Simulation summary

Crystal, System, Method, Remark, Result
a-SiO₂ slab with 4.1 surface OH per nm², "reaction O-[C3H9Si]* + Ru(EtCp)(dmpd) → O-Ru(EtCp)* + [C3H9Si]dmpd (Ru(EtCp)(dmpd) = (2,4-dimethylpentadienyl)(ethylcyclopentadienyl)ruthenium) at a full inhibitor layer of (dimethylamino)trimethylsilane (bound by SiMe3(NMe2) + H* → SiC3H9* + C2H7N; 2.8 per nm²), less one molecule per cell,, 1.45 nm² of surface per supercell", ωB97M-V//r²SCAN+rVV10, "not checked against measurements; a higher saddle may lie on the way; from a constrained structure, not a true saddle; one patch of a glass that a learned potential made; the slab has a lower form", transition-state energy (relative to the separated reactants) 1.94 eV; activation barrier (from the adsorbed state) 2.85 eV
bare Ru(0001), "reaction Ru(EtCp)2 → C14H17Ru* + H* (by C-H scission; Ru(EtCp)2 = bis(ethylcyclopentadienyl)ruthenium) at a full inhibitor layer of methanethiol (bound by MeSH → CH3S* + ½ H2; 6.3 per nm²), less one molecule per cell,, 1.57 nm² cell", r²SCAN+rVV10, not checked against measurements, "transition-state energy (relative to the separated reactants) 0.59 eV; activation barrier (from the adsorbed state) 1.42 eV; shift of the transition-state energy by the inhibitor (inhibited less uninhibited surface, each at its best site) 2.88 eV; reaction energy (from the separated reactants to the adsorbed products) -0.03 eV"
amorphous Si3N4 with 4.3 NH2 and 4.3 NH per nm², "reaction Ru(chd)(CO)3 → RuC9H8O3(NH2)* (in which the surface's Si-N bond parts, with what it took from the surface in brackets; Ru(chd)(CO)3 = tricarbonyl(1,3-cyclohexadiene)ruthenium) at a full inhibitor layer of acetylacetone (enol) (bound by Hacac + NH2* → C5H7O2* + NH3; 3.4 per nm²), 1.16 nm² cell", rev-vdW-DF2//r²SCAN+rVV10, "not checked against measurements; from a constrained structure, not a true saddle; its edge-sharing tetrahedra may be unusually reactive; one patch of a glass that a learned potential made; the slab has a lower form", "transition-state energy (relative to the separated reactants) 3.95 eV; activation barrier (from the adsorbed state) 4.50 eV; shift of the transition-state energy by the inhibitor (inhibited less uninhibited surface, each at its best site) 3.01 eV"